DFT results

| crystal | space group | system | theory | remark | result |
|---|---|---|---|---|---|
| HfSi (hafnium monosilicide) | Pnma, No. 62 | antisite Hf on the Si sublattice (Hf_Si) | LAK + defect scattering theory | not checked against measurements; only the initial slope, as a whole at.% may add far less; spin-orbit coupling would change it | orientationally averaged specific residual resistivity (dilute limit) 166 μΩ cm per at.% |
| gas-phase dissociative ionization e⁻ + nOctSH → CH2CH2CH2CH2CH2CH2SH⁺ (rearranged) + C2H5 + 2 e⁻ | - | parent molecule: 1-octanethiol | CCSD(T)//ωB97X-D3(BJ) | not checked against measurements | reaction threshold energy from thermochemistry at 0 K 9.14 eV |
| interstitial O atom in the vicinity of the a-HfO2/a-SiO2 interface | - | 0.7 Å into the amorphous SiO2 from interface 2, bonded to 1 Hf + 1 Si at charge 0, bonded to 2 Hf + 1 Si at charge -2 | HSE06 | one site in one model; a metastable level; its depth differs with its charge; this method missed its lab check; includes rebonding | optical (vertical) transition level ε_opt(-1→-2) with respect to the valence band maximum of amorphous HfO2 3.67 eV; Franck-Condon shift in the final state of the -1 → -2 charge transition 2.03 eV; mass-weighted displacement ΔQ between charge states -1 and -2 7.2 amu^½ Å |
| F interstitial in 1:4:1 (In:Ga:Zn) amorphous In-Ga-Zn oxide | - | at a site where it rests at charge -1 as a fluoride ion, with F bonded to Ga at 2.07 Å, Ga at 2.24 Å, In at 2.35 Å, Fermi level at the conduction band minimum, against ½F2 | HISS | a learned potential made the glass; not checked against measurements; one site in one model | E_f (q = -1) -3.52 eV |